Calculated properties

At the GGA-PBEsol level, Ir$_{2}$In$_{3}$ [P$\bar{3}$m1] shows a minimum optical phonon frequency ω$_{min}$ at the Γ point (imaginary modes negative) of 90.75 cm⁻¹.
At the r²SCAN level, As substituting for Mo in MoP [P3m1] (1 in 18) shows a density of states N(E) averaged over approximately E$_{F}$ ± 0.4 eV of 0.395 states/eV per atom.